At the LDA (VWN) level, RuCu3Al4 (Cmmm) shows a density of electronic states g(E) within roughly 0.2 eV on either side of the Fermi level of 0.332 states/eV per atom.
According to BLYP, cubic MgHfIrZn (No. 216) has a density of electronic states g(E) within roughly 0.2 eV on either side of the Fermi level of 0.575 states/eV per atom and a mean carrier speed at the Fermi energy of 4.881 10⁵ m/s.
At the LDA level, tetragonal Ag<sub>5</sub>Cu<sub>3</sub> (No. 123) (under uniaxial strain of +0.75% in the [110] direction) shows a density of electronic states g(E) within roughly 0.2 eV on either side of the Fermi level of 0.278 states/eV per atom.
At the PBEsol level, trigonal Y<sub>3</sub>SbTe<sub>2</sub> (No. 164) shows a density of electronic states g(E) within roughly 0.2 eV on either side of the Fermi level of 0.481 states/eV per atom, a Voigt–Reuss–Hill shear modulus of 31.70 GPa, a Young's modulus (Voigt–Reuss–Hill average) of 82.15 GPa, an elastic constant C<sub>11</sub> of 109.2 GPa, an elastic constant C<sub>12</sub> of 36.28 GPa and an elastic constant C<sub>13</sub> of 56.07 GPa.
At the SOGGA level, tetragonal Ag<sub>9</sub>Li (No. 123) (remark: doubtful) shows a density of electronic states g(E) within roughly 0.2 eV on either side of the Fermi level of 0.249 states/eV per atom.
According to PBEsol, rhombohedral tantalum hemicarbide (No. 166) has a density of electronic states g(E) within roughly 0.2 eV on either side of the Fermi level of 0.614 states/eV per atom and a mean carrier speed at the Fermi energy of 3.835 10⁵ m/s.
At the r²SCAN level, orthorhombic CuIr<sub>3</sub> (No. 65) shows a density of electronic states g(E) within roughly 0.2 eV on either side of the Fermi level of 1.458 states/eV per atom and a mean carrier speed at the Fermi energy of 3.343 10⁵ m/s.
At the PBEsol level, hexagonal ordered Mg<sub>0.5</sub>Cd<sub>1.5</sub>Pd (No. 191) (at the lattice parameters of MgPd<sub>2</sub>Zn<sub>3</sub>) shows a density of electronic states g(E) within roughly 0.2 eV on either side of the Fermi level of 0.330 states/eV per atom.
At the r²SCAN+SOC level, B19 TiAu (Pmma) (+0.5% biaxial strain in the (001) plane) (remark: doubtful: the average over energy may be far from the value at the Fermi level itself, and can even change the other way) shows a density of electronic states g(E) within roughly 0.2 eV on either side of the Fermi level of 0.740 states/eV per atom.
According to PBEsol, cubic Ni<sub>2</sub>AlSi (No. 225) has a density of electronic states g(E) within roughly 0.2 eV on either side of the Fermi level of 0.291 states/eV per atom, a mean carrier speed at the Fermi energy of 8.047 10⁵ m/s, a Voigt–Reuss–Hill shear modulus of 62.30 GPa, a Young's modulus (Voigt–Reuss–Hill average) of 169.1 GPa, an elastic constant C<sub>11</sub> of 235.8 GPa and an elastic constant C<sub>12</sub> of 177.3 GPa.
At the LDA level, cubic V<sub>3</sub>Cr (No. 225) shows a density of electronic states g(E) within roughly 0.2 eV on either side of the Fermi level of 1.350 states/eV per atom and a mean carrier speed at the Fermi energy of 4.174 10⁵ m/s.
At the LDA (VWN) level, Ta2RuRh (Fm-3m) shows a density of electronic states g(E) within roughly 0.2 eV on either side of the Fermi level of 1.504 states/eV per atom and a mean carrier speed at the Fermi energy of 3.258 10⁵ m/s.
At the HSE06 level, monoclinic Sn<sub>2</sub>Si<sub>3</sub>C<sub>3</sub> (No. 6) (at the lattice parameters of Ge<sub>2</sub>Si<sub>3</sub>C<sub>3</sub>) shows a density of electronic states g(E) within roughly 0.2 eV on either side of the Fermi level of 0.160 states/eV per atom.
At the HSE06 level, orthorhombic Pd<sub>5</sub>Al<sub>3</sub> (No. 65) shows a density of electronic states g(E) within roughly 0.2 eV on either side of the Fermi level of 0.276 states/eV per atom.
At the vdW-DF3-opt1 level, orthorhombic SnGe<sub>2</sub> (No. 44) shows a density of electronic states g(E) within roughly 0.2 eV on either side of the Fermi level of 0.043 states/eV per atom.
At the r²SCAN level, hexagonal TiPdGe (No. 189) shows a density of electronic states g(E) within roughly 0.2 eV on either side of the Fermi level of 0.471 states/eV per atom.
At the HSE06 level, monoclinic Y<sub>3</sub>LuB<sub>4</sub> (No. 8) shows a density of electronic states g(E) within roughly 0.2 eV on either side of the Fermi level of 0.479 states/eV per atom.
According to HSEsol, orthorhombic ordered Ta<sub>0.4</sub>Nb<sub>0.6</sub> (No. 69) has a density of electronic states g(E) within roughly 0.2 eV on either side of the Fermi level of 1.151 states/eV per atom.
At the LDA+U level, cubic Cs<sub>2</sub>CuPbF<sub>6</sub> (No. 225) (at the lattice parameters of Cs<sub>2</sub>AgPbF<sub>6</sub>) shows a density of electronic states g(E) within roughly 0.2 eV on either side of the Fermi level of 0.367 states/eV per atom, a spin polarization near E<sub>F</sub> of -100 % and a maximum site-projected spin moment of 0.686 μ_B.
At the PBEsol level, orthorhombic NiSi<sub>2</sub>P<sub>3</sub> (No. 44) shows a density of electronic states g(E) within roughly 0.2 eV on either side of the Fermi level of 0.230 states/eV per atom.
At the mBEEF level, tetragonal Sc<sub>2</sub>Pd<sub>2</sub>PBiO<sub>2</sub> (No. 99) shows a density of electronic states g(E) within roughly 0.2 eV on either side of the Fermi level of 0.559 states/eV per atom.
At the SCAN level, HfAlC2 (P4/mmm) (+2.4% uniaxial strain along [001]) shows a density of electronic states g(E) within roughly 0.2 eV on either side of the Fermi level of 0.588 states/eV per atom, a mean carrier speed at the Fermi energy of 4.521 10⁵ m/s, an energy relative to the unstrained structure of 5.243 meV/atom and a uniaxial stress σ (positive in tension) of 6.551 GPa.
According to r²SCAN, trigonal HfTiVN<sub>3</sub> (No. 156) ((0001) plane strained biaxially by -0.8%) has a density of electronic states g(E) within roughly 0.2 eV on either side of the Fermi level of 0.484 states/eV per atom, an energy relative to the unstrained structure of 1.767 meV/atom and a mean biaxial stress (tension positive) of -3.741 GPa.
At the HSE06 level, cubic NiGaP (No. 216) shows a density of electronic states g(E) within roughly 0.2 eV on either side of the Fermi level of 0.226 states/eV per atom and a mean carrier speed at the Fermi energy of 7.041 10⁵ m/s.